Simulation summary

monoclinic C<sub>2</sub>Cl<sub>4</sub>LuSc<sub>3</sub> [Pm, #6] | SevenNet-l3i5+D3(BJ) (machine-learned potential) | bulk elastic modulus: 37 GPa